Simulation summary

TPSS run on Z-phase TaCrN in P4/nmm finished: ΔHf = -0.80 eV atom⁻¹
vdW-DF3-opt2 run on NbW₂Au₃ in P4/mmm, on the lattice of NbW2Ir3 finished: mean density of states in a window of roughly ±0.2 eV centred on EF = 0.938 states/eV per atom
DFT (PBEsol) run on Co₃Al₂Ge in Cmmm finished: cell volume per atom = 11.4 Å³ per atom
r2SCAN meta-GGA run on In₆As₅N in P31m, +0.5% biaxial strain in the (10-10) plane (remark: without LO-TO splitting) finished: ω_max(Γ) = 477 cm^-1
DFT (PBEsol) run on Cs₂MgPbSe₃S in Cm (remark: doubtful) finished: me* = 1.11 m_0
HSE06 hybrid DFT run on MgZnHg₄Se₄Te₂ in Cm finished: calculated VBM–CBM gap = 0.71 eV
DFT (PBEsol) run on CrSnO₄ in Cmmm finished: maximum atom-resolved spin moment = 1.818 μB
r2SCAN+SOC run on W₂PtPd₃ in Pmm2 finished: ΔHf = -0.12 eV atom⁻¹